Au2 Fe1 Pt3 (space group C2/m) was studied in r2SCAN, where its theoretical band gap equals 0.00 eV.
Nb2 W1 (space group I4/mmm) was studied in r2SCAN+SOC, where its density of states within about 0.2 eV of the Fermi level equals 0.942 states/eV per atom and its mean Fermi velocity equals 5.273 10⁵ m/s.
A N_O center (site 3 of 4) in O7 Sc1 Ti2 Y1 (space group C2) (14.3% N) was studied in LDA, where its net spin moment of the cell equals 1 μB and its largest spin moment on one atom equals 0.270 μB.
Ge4 Ni2 Pt1 (space group R3̄m) was studied in LDA (remark: doubtful: it includes the strain energy of another functional's geometry), where its formation energy equals -0.36 eV/atom.
Within HSE06, a (110)-oriented Al3 Co2 Mn1 surface (space group P4/mmm) (4.0 Å film) (remark: doubtful: it includes the strain energy of another functional's geometry) is found to have a surface energy of 1.51 J/m2.
Within PBEsol, GeSiO4 (space group P21/c) is found to have a volume of 8.7 Å³/atom.
Within HSE06, Co5 Ir3 Rh1 Ti3 (space group P2/m) is found to have a volume of 12.4 Å³/atom.
a (110)-oriented Pb2 S1 Se3 Sn2 surface (space group P4mm) (11.9 Å film) was studied in PET-OMat-S (machine-learned potential), where its surface energy equals 0.09 J/m2.
Ba1 F10 La2 Sr1 (space group I4/mmm) was studied in B3LYP, where its theoretical band gap equals 8.16 eV.
Within r2SCAN, a neutral V_In center (next to 4 As) in As3 Ga2 In3 Sb2 (space group I4̄m2) (30-atom cell, from the pure elements) is found to have a formation energy of 3.54 eV.
A S_O center (site 5 of 7) in Ba2 O22 Ti13 (space group Cmce) (1 in 44) was studied in r2SCAN+D3(BJ)-ATM, where its substitution energy equals 4.36 eV.
Within mBEEF, a Bi_Sn center (next to 2 S and 4 Te) in S4 Sn3 Te4 Ti1 (space group C2) (1 in 6) (remark: doubtful: it includes the strain energy of another functional's geometry) is found to have a substitution energy of 0.15 eV.